First-principles data

Q: What does r²SCAN give for NdFe4B4 (P42/n)?
A: The modulus of rigidity (G) is 112 GPa and the E is 272 GPa.

Task: estimate the HSE06 result for CdMnS2 (P3m1).
Answer: computed direct band gap 2.85 eV

Task: estimate the r²SCAN result for MgTi2O4 (R3m).
Answer: mean atomic volume 10.9 A^3/atom

Q: What does r2SCAN+rVV10 give for the (102) surface of NaZn2GaSe4 (I-4)?
A: The γ_surf is 0.43 J/m2.

Q: What does r²SCAN give for the (211) surface of RaF2 (Fm-3m)?
A: The γ_surf is 0.49 J/m2.

Experimentally, NiSi2 (Fm-3m) has a formation enthalpy of -86.5 kJ/mol (298 K).
Q: What does the RPA on formation and cohesion (on r2SCAN's orbitals) give for NiSi2 (Fm-3m)?
A: The E_coh (RPA) is 4.62 eV/atom and the RPA-calculated E_form is -0.226 eV/atom.

Task: estimate the derived from the RPA on the spins' coupling (on r2SCAN+U's orbitals) result for knebelite (MnFeSiO4).
Answer: ΔE_RPA = E(FM) − E(lowest antiparallel order) 21 meV per magnetic atom

Task: estimate the r2SCAN+U result for Ca2NiWO6 (P21/c).
Answer: formation energy per atom -2.63 eV/atom

Task: estimate the r²SCAN result for La2TiN3 (C2/c).
Answer: incompressibility 126 GPa

Q: What does r²SCAN give for the (110) surface of FePd6Bi (Fm-3m)?
A: The γ_surf is 1.43 J/m2.

Q: What does AFQMC on cohesion (against r2SCAN) give for 3C-SiC (F-43m)?
A: The change in cohesive energy on going from DFT to auxiliary-field QMC is 0.03 eV/atom.

Task: estimate the diffusion Monte Carlo on cohesion (with LDA's fixed nodes, against r2SCAN) result for rock-salt MgSe (Fm-3m).
Answer: ΔE_coh (DMC − DFT) -0.02 eV/atom

Task: estimate the PBEsol+DMFT at 600 K with a fixed double counting, paramagnetic result for LaMnSi (P4/nmm).
Answer: DMFT spectral gap in the paramagnetic state 0.0 eV, highest DMFT-calculated instantaneous local moment along the quantization axis 3.43 Bohr magnetons and DMFT long-time local moment along one axis in the paramagnetic state, maximum over sites 3.19 Bohr magnetons

Q: What does HSE06 give for ZnBe2Te3 (Imm2)?
A: The computed band gap is 2.67 eV.

Task: estimate the r2SCAN+rVV10 result for the (102) surface of LiZn2InSe4 (I-42m).
Answer: VBM depth below vacuum 5.95 eV

Q: What does spin-polarised G₀W₀@HSE06 give for FeTiO3 (Cc)?
A: The E(lowest unoccupied d) − E_CBM (G₀W₀/HSE06) is 0.00 eV.